Simulation summary

At the PBEsol level, a neutral Ta antisite on the Hf site in C4 Hf1 Ta3 (Cmmm) (32-atom supercell, elemental reference states) shows a formation enthalpy of 0.9 eV. At the r2SCAN level, the neutral Au vacancy in Au1 Cu1 Si2 Y2 (P6̄m2) (24-atom supercell, elemental reference states) shows a formation enthalpy of 1.9 eV. According to r²SCAN+D3(BJ)-ATM, the neutral N vacancy (site 1 of 8) in N8 Sc5 Y3 (Pm) (32-atom supercell, elemental reference states) has a formation enthalpy of 3.9 eV. According to PBEsol, the neutral Cu interstitial in As2 S4 Sr1 (P1) (35-atom supercell, elemental reference states) has a formation enthalpy of 0.4 eV. At the PBEsol level, the neutral C interstitial in In5 Pt1 Zr1 (P4/mmm) (28-atom supercell, elemental reference states) shows a formation enthalpy of 2.9 eV. According to PBEsol, a neutral Si-on-P antisite in La6SiP2S3 (C2/m) (36-atom cell, from the pure elements) (remark: doubtful: it relaxed to a cell whose proportions differ from the given one's by over 8%) has a formation enthalpy of 2.2 eV. According to HSE06, the neutral Ga vacancy (site 1 of 2) in Ga1 In2 N3 (R3) (24-atom supercell, elemental reference states) (remark: doubtful: it includes the strain energy of another functional's geometry) has a formation enthalpy of 7.5 eV. According to r2SCAN, a neutral W vacancy in W2Mo2Ir3Pt (Pmm2) (32-atom cell, from the pure elements) has a formation enthalpy of 3.3 eV. At the PBEsol level, a neutral Tl vacancy in TlCuF3 (I4/mcm) (30-atom cell, from the pure elements) shows a formation enthalpy of 2.3 eV. According to PBEsol, the neutral O interstitial in cubic cesium manganese chloride (30-atom supercell, elemental reference states) has a formation enthalpy of 0.9 eV. At the HSE06 level, a neutral Cu antisite on the S site in copper disulfide (R3̄m) (24-atom simulation cell, Cu-rich chemical potentials) (remark: doubtful: it includes the strain energy of another functional's geometry) shows a formation enthalpy of 0.5 eV. According to LDA, the neutral Co vacancy in Co2 Pt1 (I4/mmm) (27-atom simulation cell, Pt-rich chemical potentials) (remark: doubtful: it includes the strain energy of another functional's geometry) has a formation enthalpy of 1.9 eV. At the r²SCAN+rVV10 level, the neutral O vacancy (next to 1 Ca, 1 Mn and 1 W) in Ca2 Mn1 O6 W1 (P2₁/c) (40-atom supercell, elemental reference states) (remark: not the ground state; doubtful: it includes the strain energy of another functional's geometry) shows a formation enthalpy of 6.4 eV. According to HSE06, a neutral Ga self-interstitial in Au1 Ga2 Se4 (P4̄2m) (28-atom supercell, elemental reference states) (remark: doubtful: it includes the strain energy of another functional's geometry) has a formation enthalpy of -2.6 eV. According to PET-OMAD-S (machine-learned potential), a neutral Ge-on-Si antisite (site 3 of 5) in Sn2Si5C2Ge5 (P1) (28-atom cell, from the pure elements) has a formation enthalpy of 0.3 eV. At the HSE06 level, a neutral P antisite on the Ga site in Al1 Ga1 P2 (P2/m) (48-atom supercell, elemental reference states) (remark: doubtful: it includes the strain energy of another functional's geometry) shows a formation enthalpy of 2.8 eV. At the HSE06 level, a neutral Ca vacancy (16-fold site) in Ca3Pt6B2Si (C2/m) (36-atom cell, from the pure elements) (remark: doubtful: it includes the strain energy of another functional's geometry) shows a formation enthalpy of 2.0 eV. According to r²SCAN+SOC, the neutral Ba vacancy (next to 3 Rh) in Ag1 Ba8 Rh3 (R3̄m) (24-atom supercell, elemental reference states) (remark: doubtful: it includes the strain energy of another functional's geometry) has a formation enthalpy of 2.8 eV. According to BEEF-vdW, a neutral In vacancy (next to 3 As and 1 Sb) in In4NAs2Sb (R3m) (32-atom cell, from the pure elements) (remark: doubtful: it includes the strain energy of another functional's geometry) has a formation enthalpy of 1.2 eV. According to HSE06, a neutral Bi vacancy in HfZrBi (I4mm) (27-atom cell, from the pure elements) (remark: doubtful: it includes the strain energy of another functional's geometry) has a formation enthalpy of 3.4 eV. At the PET-MAD-S 1.6+D3(BJ) (machine-learned potential) level, a neutral Se-on-S antisite (next to 1 Hf and 2 Pt) in HfPt3S2Se6 (Cm) (24-atom cell, from the pure elements) shows a formation enthalpy of 0.3 eV. According to PBEsol, the neutral Ga vacancy (site 1 of 3) in Ag1 Ba2 Ga4 Ge3 (P4̄m2) (30-atom supercell, elemental reference states) has a formation enthalpy of 0.3 eV. According to optB88-vdW, the neutral Ga vacancy (site 6 of 6) in Ga2 S1 Se1 (Cm) (36-atom supercell, elemental reference states) (remark: doubtful: it includes the strain energy of another functional's geometry) has a formation enthalpy of 2.5 eV. According to r2SCAN, the neutral Se vacancy in Ag1 La1 O1 Se1 (P4/nmm) (32-atom supercell, elemental reference states) has a formation enthalpy of 2.4 eV. At the PBEsol level, a neutral C self-interstitial in C5 Mo1 Ta2 Zr2 (C2/m) (30-atom supercell, elemental reference states) shows a formation enthalpy of 3.2 eV. According to r²SCAN+D3(BJ), the neutral S vacancy (site 6 of 8) in Hf2 S8 Ti1 Zr1 (P3m1) (36-atom supercell, elemental reference states) has a formation enthalpy of 1.8 eV. According to HSE06, a neutral O interstitial in Cd3Zn4S4Se3 (R3m) (42-atom cell, from the pure elements) (remark: doubtful: it includes the strain energy of another functional's geometry) has a formation enthalpy of 0.7 eV. According to MS1, a neutral Cr vacancy in TiCrC2 (P63/mmc) (32-atom cell, from the pure elements) (remark: doubtful: it includes the strain energy of another functional's geometry) has a formation enthalpy of 4.7 eV. At the TM level, the neutral Pd vacancy (5-fold site) in Ge4 Pd3 Rh1 Y2 (P4̄m2) (40-atom supercell, elemental reference states) (remark: doubtful: it includes the strain energy of another functional's geometry) shows a formation enthalpy of 1.5 eV. At the HSE06 level, a neutral Zr vacancy in Zr6Ti12O (R-3m) (38-atom cell, from the pure elements) (remark: doubtful: it includes the strain energy of another functional's geometry) shows a formation enthalpy of 2.7 eV. At the PBEsol level, the neutral Pd vacancy (9-fold site) in Al6 Ca1 Pd4 (P6̄m2) (33-atom supercell, elemental reference states) shows a formation enthalpy of 2.5 eV. At the r2SCAN level, the neutral Ag vacancy (site 1 of 2) in Ag6 Al1 Mg1 (P6̄m2) (24-atom supercell, elemental reference states) shows a formation enthalpy of 0.8 eV.